First-principles data

formula; symmetry; system; functional; remark; result
Ta4W3Ir; Pmmm; -; HSE06; -; incompressibility 275 GPa
MgAg3Ga3; -; (10-11) film, about 13 Å thick (on the ordered crystal's own axes), with Zn for the outermost Ag; HSE06; doubtful; N(E) within ~0.2 eV of EF 0.321 states/eV per atom
Pd2PtNi7Ru2; No. 107; -; PET-OMat-S (machine-learned potential); -; incompressibility 206 GPa
Y2SrF8; No. 5; (001) facet, 15.4 Å film; HSE06; -; ionisation energy 9.5 eV